Calculated properties

detailed balance with unit sticking on optB88-vdW//rev-vdW-DF2 run on Mo((CH3)3CN)2Cl2 adsorbed on Mo(110) (remark: the same calculation in rev-vdW-DF2 missed its lab check on binding energies; some starts fell apart, so it may be short-lived) finished: log10 of the desorption rate constant in s⁻¹ (200 °C) = -39.0, log10 of the desorption rate constant in s⁻¹ (300 °C) = -28.7, log10 of the desorption rate constant in s⁻¹ (400 °C) = -21.5
detailed balance with unit sticking on RPBE//rev-vdW-DF2 run on CF₂CO adsorbed on the Ru (0001) facet (remark: the same calculation in rev-vdW-DF2 missed its lab check on binding energies) finished: log10 of the desorption rate constant in s⁻¹ (200 °C) = -4.3, log10 of the desorption rate constant in s⁻¹ (300 °C) = -0.4, log10 of the desorption rate constant in s⁻¹ (400 °C) = 2.4
detailed balance with unit sticking on optB88-vdW//rev-vdW-DF2 run on MoOI4 adsorbed on Si-terminated hexagonal MoSi2(10-11) (remark: the same calculation in rev-vdW-DF2 missed its lab check on binding energies) finished: log10 of the desorption rate constant in s⁻¹ (200 °C) = -21.0, log10 of the desorption rate constant in s⁻¹ (300 °C) = -14.1, log10 of the desorption rate constant in s⁻¹ (400 °C) = -9.3
detailed balance with unit sticking on r2SCAN+rVV10//rev-vdW-DF2 run on CH₃CH₂CH₃(ads) on the mixed Si–Ti termination of C54-TiSi₂(131) (unit cell edges a < b < c) (remark: the same calculation in rev-vdW-DF2 missed its lab check on binding energies) finished: log10 of the desorption rate constant in s⁻¹ (200 °C) = 8.3, log10 of the desorption rate constant in s⁻¹ (300 °C) = 9.6, log10 of the desorption rate constant in s⁻¹ (400 °C) = 10.4